At the DFT (r2SCAN) level, In3PAsSb [Cm] shows a density of 5.355 g/cm³, an avg. NN distance rNN of 2.622 Å, an a-axis lattice constant of 14.51 Å, a b of 4.373 Å, a c-axis lattice parameter of 6.182 Å and a β angle of the conventional unit cell of 115.2 deg.
According to DFT (r2SCAN), tetragonal CdCoSe4Sn [No. 82] (remark: not the ground state) has a density of 5.269 g/cm³, an avg. NN distance rNN of 2.471 Å, an a-axis lattice constant of 5.847 Å, a c-axis lattice parameter of 11.17 Å and a mean distance d_avg of the 4 nearest atoms from the Co site of 2.414 Å.
According to hybrid DFT (HSE06), monoclinic F4La3Te4Y [No. 10] has a density of 5.501 g/cm³, an avg. NN distance rNN of 2.783 Å, an a-axis lattice constant of 7.451 Å, a b of 4.326 Å, a c-axis lattice parameter of 10.52 Å and a β angle of the conventional unit cell of 103.5 deg.
According to DFT (r2SCAN), orthorhombic ScZr [No. 51] ((1+1) SL) has a density of 4.745 g/cm³, an avg. NN distance rNN of 3.174 Å, an a-axis lattice constant of 5.117 Å, a b of 3.256 Å, a c-axis lattice parameter of 5.720 Å and an average distance between Zr and its 12 nearest neighbours of 3.233 Å.
According to DFT (r2SCAN), cubic Ba2CrNbS6 [No. 225] (remark: not the ground state) has a density of 4.523 g/cm³, an avg. NN distance rNN of 2.599 Å, an a-axis lattice constant of 9.650 Å and an average distance between S and its 2 nearest neighbours of 2.412 Å.
According to HSE06+D3, tetragonal BrH8IN2 [No. 99] has a density of 2.646 g/cm³, an avg. NN distance rNN of 1.273 Å, an a-axis lattice constant of 5.931 Å, a c-axis lattice parameter of 4.334 Å, an average distance between I and its 4 nearest neighbours of 2.564 Å and an average distance between Br and its 4 nearest neighbours of 2.392 Å.
At the DFT (r2SCAN) level, Cs2GaF5 [P4/mmm] shows a density of 4.147 g/cm³, an avg. NN distance rNN of 2.192 Å, an a-axis lattice constant of 6.572 Å, a c-axis lattice parameter of 3.991 Å and a mean distance d_avg of the 10 nearest atoms from the Cs site of 3.134 Å.
At the hybrid DFT (HSE06) level, monoclinic AlBi2GaO6 [No. 8] shows a density of 8.063 g/cm³, an avg. NN distance rNN of 1.917 Å, an a-axis lattice constant of 10.45 Å, a b of 5.182 Å, a c-axis lattice parameter of 5.207 Å and a β angle of the conventional unit cell of 116.9 deg.
According to DFT (r2SCAN), tetragonal AgNb3Ru4 [No. 139] has a density of 10.50 g/cm³, an avg. NN distance rNN of 2.663 Å, an a-axis lattice constant of 4.458 Å, a c-axis lattice parameter of 12.58 Å and a mean distance d_avg of the 14 nearest atoms from the Ag site of 2.921 Å.
According to DFT (r2SCAN), cubic perovskite cesium calcium tribromide (under uniaxial strain of +0.5% in the [001] direction) has a density of 3.664 g/cm³, an avg. NN distance rNN of 3.094 Å, a shortest center-to-vertex distance in the Ca coordination polyhedron of 2.854 Å, a maximum distance from Ca to its first-shell neighbors of 2.870 Å and an average transverse strain of -0.075 %. In experiments on CsCaBr3 (Pm-3m), the density is 3.72 g/cm³ (Eu2+-doped).
According to DFT-PBEsol, tetragonal BaGeSi2Zn4 [No. 123] has a density of 5.822 g/cm³, an avg. NN distance rNN of 2.618 Å, an a-axis lattice constant of 4.435 Å, a c-axis lattice parameter of 7.651 Å and a mean distance d_avg of the 4 nearest atoms from the Zn site of 2.574 Å.
At the DFT (r2SCAN) level, Ca3BrCl5 [Amm2] shows a density of 2.826 g/cm³, an avg. NN distance rNN of 2.834 Å, an a-axis lattice constant of 4.354 Å, a b of 12.15 Å, a c-axis lattice parameter of 8.384 Å and a mean distance d_avg of the 9 nearest atoms from the Ca site of 3.093 Å.
According to DFT-PBEsol, tetragonal N5Sc3Y2 [No. 139] has a density of 5.070 g/cm³, an avg. NN distance rNN of 2.259 Å, an a-axis lattice constant of 3.292 Å, a c-axis lattice parameter of 23.14 Å and a mean distance d_avg of the 6 nearest atoms from the Y site of 2.338 Å.
According to DFT (r2SCAN), tetragonal CdMgSb4Sn2 [No. 82] has a density of 5.127 g/cm³, an avg. NN distance rNN of 2.825 Å, an a-axis lattice constant of 6.565 Å, a c-axis lattice parameter of 12.94 Å and a mean distance d_avg of the 4 nearest atoms from the Sb site of 2.829 Å.
At the DFT (r2SCAN) level, orthorhombic Ge2P3PbW6 [No. 35] shows a density of 13.55 g/cm³, an avg. NN distance rNN of 2.534 Å, an a-axis lattice constant of 4.535 Å, a b of 13.61 Å, a c-axis lattice parameter of 6.149 Å and an average distance between Ge and its 14 nearest neighbours of 2.985 Å.
At the DFT (r2SCAN) level, Pd2AgZn [P4/mmm] shows a density of 10.69 g/cm³, an avg. NN distance rNN of 2.648 Å, an a-axis lattice constant of 2.952 Å, a c-axis lattice parameter of 6.882 Å and a mean distance d_avg of the 13 nearest atoms from the Pd site of 2.811 Å.
At the DFT (r2SCAN) level, IrPt4 [I4/m] shows a density of 21.45 g/cm³, an avg. NN distance rNN of 2.755 Å, an a-axis lattice constant of 6.199 Å, a c-axis lattice parameter of 3.919 Å and a mean distance d_avg of the 12 nearest atoms from the Pt site of 2.773 Å.
According to DFT-PBEsol, tetragonal LaZn4 [No. 139] has a density of 7.246 g/cm³, an avg. NN distance rNN of 2.559 Å, an a-axis lattice constant of 6.197 Å, a c-axis lattice parameter of 4.779 Å and a mean distance d_avg of the 10 nearest atoms from the Zn site of 2.895 Å.
According to DFT (r2SCAN), cubic trilithium nitride [No. 221] (under uniaxial strain of -1% in the [001] direction) has a density of 1.010 g/cm³, an avg. NN distance rNN of 1.924 Å, a shortest center-to-vertex distance in the N coordination polyhedron of 1.914 Å, a maximum distance from N to its first-shell neighbors of 1.935 Å and an average transverse strain of 0.095 %. In the lab, unstrained Li3N (phase not stated) shows a density of 1.27 g/cm³ (hexagonal).
At the DFT (r2SCAN) level, cubic Mn2W [No. 227] shows a density of 13.39 g/cm³, an avg. NN distance rNN of 2.479 Å, an a-axis lattice constant of 6.629 Å and a mean distance d_avg of the 6 nearest atoms from the Mn site of 2.344 Å.
According to HSE06+D3, AuCN [R3m] has a density of 5.950 g/cm³, an avg. NN distance rNN of 1.413 Å, an a-axis lattice constant of 6.524 Å, a c-axis lattice parameter of 5.065 Å and a mean distance d_avg of the 2 nearest atoms from the Au site of 1.954 Å. Measurements on AuCN (P6mm) find a density of 7.12 g/cm³ (298 K).
At the DFT-PBEsol level, tetragonal cerium nickel borocarbide [No. 139] shows a density of 7.422 g/cm³, an avg. NN distance rNN of 1.861 Å, an a-axis lattice constant of 3.591 Å, a c-axis lattice parameter of 10.10 Å and a mean distance d_avg of the 4 nearest atoms from the Ce site of 2.539 Å. Experimentally, it has a = 3.638 Å (298 K).
At the DFT (r2SCAN) level, Ga5PAs4 [I-4] shows a density of 5.078 g/cm³, an avg. NN distance rNN of 2.410 Å, an a-axis lattice constant of 8.889 Å, a c-axis lattice parameter of 5.622 Å and a mean distance d_avg of the 4 nearest atoms from the Ga site of 2.435 Å.
At the DFT-PBEsol level, tetragonal FeMn2Zn [No. 123] shows a density of 8.283 g/cm³, an avg. NN distance rNN of 2.472 Å, an a-axis lattice constant of 3.929 Å, a c-axis lattice parameter of 3.002 Å and a mean distance d_avg of the 12 nearest atoms from the Zn site of 2.574 Å.